{"compound": "bare silicon (001) surface with a 2×1 reconstruction", "system": "band of the bend of SiH bonded to three Si (2 modes per cell) at the reacting site after the step BH3(g) → BH2* + H* (at neighbouring atoms of two dimers in one row (bare Si and bare Ge)), slab model with a cell area of 2.4 nm²", "method": "r2SCAN+rVV10", "remark": "the product may have lower forms", "harmonic vibrational frequency (intensity-weighted average) [cm^-1]": 631, "harmonic band position after H → D exchange [cm^-1]": 461}
{"compound": "OH-terminated α-cristobalite SiO2(101) with 4.9 single Si-OH groups per nm²", "system": "band of the torsion of OH bonded to Hf (one mode per cell) at the reacting site before the step Hf-O-H* + SiH3(NiPr2) → Hf-O-SiH3* + HNiPr2 (earlier: HfCl4 binds at O-H and loses Cl as HCl, then H2O replaces the grafted group's Cl with OH, releasing HCl (three times)), slab model with a cell area of 1.6 nm²", "method": "rev-vdW-DF2", "remark": "such values missed their lab check in r2SCAN+rVV10; less sure, as it couples to atoms that were held", "band position (harmonic approximation) [cm^-1]": 419}